compound  space group  method  theoretical band gap [eV]
CaRh  Pm-3m  r²SCAN  0.00
SnHf₂O₅  P2₁/c  HSE  3.28